Calculated properties

compound, symmetry, theory, E_form [eV/atom]
RuAg, "P4/mmm, #123", PBEsol, 0.67